Computed values

compound & space group & system & method & cell volume per atom [Å³ per atom] \\
\hline
Sc$_2$CH$_2$ & No. 164 & +1% biaxial strain in the (0001) plane & PET-OMat-S (machine-learned potential) & 11.0 \\
HfMoS$_3$Te & No. 156 & at 1 GPa & r²SCAN+D3(BJ) & 20.8 \\
Ca2CdZn3Se6 & P3m1 & - & PET-OMat-S (machine-learned potential) & 28.4 \\
AlN$_2$Sc & No. 166 & - & LDA & 9.5 \\
Ca$_2$CdSe$_3$ & No. 71 & - & vdW-DF3-opt2 & 26.4 \\
HNSr & No. 63 & - & optB88-vdW & 14.9 \\
AgCuGa$_2$STe$_3$ & No. 8 & -1.5% biaxial strain in the (001) plane & r²SCAN & 26.1 \\
Hg$_2$S$_3$Se$_3$Zn$_4$ & No. 156 & -2% uniaxial strain along [0001] & LDA & 21.8 \\